Calculated properties

We ran PBEsol on ordered Sr0.5Ca0.5O (R-3m) (1/1 SL) and found that its E_f is -2.92 eV per atom.

When A15 V3Sn (Pm-3n) is calculated with r2SCAN+rVV10, the E_f is -0.13 eV per atom. As measured, V3Sn (Pm-3n) has a formation enthalpy of -66.9 kJ/mol (cubic, 298 K).